First-principles data

a-Ga-Zn-O (cation ratio Ga:Zn = 1:2), O atom (bonded to 4 Zn; to 1 Ga and 3 Zn without the defect; 2.96 Å from the defect) at interstitial H (charge -1; as H on metal; nearest metals Ga at 1.5 Å, Ga at 2.6 Å, Zn at 2.9 Å, Zn at 3.0 Å and Ga at 3.1 Å); r2SCAN (remark: such values missed their lab check; a learned potential made the glass; usually not the lowest form at this charge; includes a lasting rearrangement of the glass); ¹⁷O NMR quadrupolar coupling parameter C_Q 6.40 MHz; EFG asymmetry parameter η 0.39
amorphous Ga2O3, O atom (of a hydroxyl; neighbours Ga at 1.88 Å (which has 4 O), Ga at 1.92 Å (4 O); H at 0.976 Å; 0.98 Å from the defect) at an O vacancy holding two H (charge +2; as one H on metal and a hydroxyl; the missing O was bonded to 3 Ga; nearest metals Ga at 1.8 Å, Ga at 1.9 Å, Ga at 2.3 Å, Ga at 3.0 Å and Ga at 3.7 Å); HSE06 on r²SCAN geometries (remark: such values missed their lab check; a learned potential made the glass; the sign means little, as η is near 1); ¹⁷O NMR quadrupolar coupling parameter C_Q 7.90 MHz; EFG asymmetry parameter η 0.81